Calculated properties

According to AM05, tetragonal SnZn4Se5 (I-4, #82) (remark: doubtful) has a mean electron mass of 0.59 m_e.

According to LDA, trigonal Sn3S5Se (P31m, #157) has a mean electron mass of 0.39 m_e.

At the BLYP+D3(BJ)-ATM level, tetragonal Ba2PtH4 (I4/mmm, #139) shows a mean electron mass of 0.52 m_e.

At the r²SCAN level, tetragonal HfZrRh2As2 (P-4m2, #115) shows a mean electron mass of 0.52 m_e.

According to HSE06+D3(BJ), monoclinic SbOCl2Br (C2/m, #12) has a mean electron mass of 1.13 m_e.

According to r2SCAN+D3(BJ), monoclinic MgZnPb2Br8 (C2/m, #12) has a mean electron mass of 0.60 m_e.

According to BEEF-vdW, monoclinic CdPbC4N4S4 (C2, #5) (remark: doubtful: it relaxed to a cell whose proportions differ from the given one's by over 8%) has a mean electron mass of 1.53 m_e.

According to TASK, B6P2AsSb3 (P3m1) has a mean electron mass of 0.38 m_e.

According to PBEsol+U, BaZnOTe (P63mc) has a mean electron mass of 0.18 m_e.

According to TM, trigonal Sr3OS2 (P-3m1, #164) has a mean electron mass of 0.44 m_e.

At the r2SCAN+D3(BJ)-ATM level, rhombohedral BiScSb2S6 (R3m, #160) shows a mean electron mass of 0.27 m_e.

According to N12, monoclinic Si2SeS2 (Cc, #9) (remark: doubtful) has a mean electron mass of 1.32 m_e.

At the PBEsol level, tetragonal BaSrCaWO6 (I-4, #82) shows a mean electron mass of 0.94 m_e.

At the TASK level, rhombohedral CsBaSrO6I (R3, #146) shows a mean electron mass of 1.25 m_e.

At the HISS level, rhombohedral GaAl4AsSb4 (R3m, #160) shows a mean electron mass of 0.10 m_e.

According to r²SCAN, triclinic MgCdZnTe3 (P1, #1) has a mean electron mass of 0.14 m_e.